{"formula": "InGaTe2 (indium gallium telluride)", "sg": "P-3m1", "xc": "DFT-LDA", "E_form [eV atom⁻¹]": -0.30}
{"formula": "PtSe (platinum selenide)", "sg": "P42/mmc", "xc": "DFT (r2SCAN)", "E_form [eV atom⁻¹]": -0.38}
{"formula": "PtCu5", "sg": "P4/mmm", "xc": "DFT (PBE)", "E_form [eV atom⁻¹]": -0.04}
{"formula": "MgSnBi2", "sg": "R3m", "xc": "r2SCAN+D3(BJ)", "remark": "doubtful: it includes the strain energy of another functional's geometry", "E_form [eV atom⁻¹]": -0.01}
{"formula": "Cs3La3Si2Br4", "sg": "Cc", "xc": "DFT (PBE)", "E_form [eV atom⁻¹]": -1.12}
{"formula": "GeHf3O8", "sg": "Pmmm", "xc": "DFT (PBEsol)", "E_form [eV atom⁻¹]": -3.11}
{"formula": "AlPN2", "sg": "Pmma", "xc": "DFT (PBEsol)", "remark": "doubtful: it includes the strain energy of another functional's geometry", "E_form [eV atom⁻¹]": -0.21}
{"formula": "HfTaNb2Si8 (hafnium tantalum niobium silicide)", "sg": "Imm2", "xc": "MACE-MPA-0 (machine-learned potential)", "E_form [eV atom⁻¹]": -0.45}
{"formula": "Cd3ZnTe2Se2", "sg": "Pm", "xc": "DFT (r2SCAN)", "remark": "doubtful: it includes the strain energy of another functional's geometry", "E_form [eV atom⁻¹]": -0.65}
{"formula": "HgZn2SeTe2", "sg": "P3m1", "xc": "PBEsol+D3(BJ)", "E_form [eV atom⁻¹]": -0.18}
{"formula": "Mo6InAs (molybdenum indium arsenide)", "sg": "Pm-3", "xc": "PET-OMAD-S (machine-learned potential)", "E_form [eV atom⁻¹]": 0.03}
{"formula": "Mg3ZnS2Se2", "sg": "P3m1", "xc": "MACE-MPA-0 (machine-learned potential)", "E_form [eV atom⁻¹]": -1.16}
{"formula": "Ag3Cu3Sn2 intermetallic", "sg": "Pm", "xc": "DFT (PBE)", "E_form [eV atom⁻¹]": 0.05}
{"formula": "CdHgSe2 (cadmium mercury selenide)", "sg": "P4/mmm", "case": "initial space group P4/mmm", "xc": "PBE+D3(BJ)", "remark": "doubtful: it includes the strain energy of another functional's geometry", "E_form [eV atom⁻¹]": -0.29}
{"formula": "Sc4AlN5 (scandium aluminum nitride)", "sg": "R-3m", "xc": "DFT-LDA", "remark": "doubtful: it includes the strain energy of another functional's geometry", "E_form [eV atom⁻¹]": -2.41}
{"formula": "Th3Pb2 intermetallic", "sg": "P4/mbm", "xc": "SevenNet-l3i5 (machine-learned potential)", "E_form [eV atom⁻¹]": -0.27}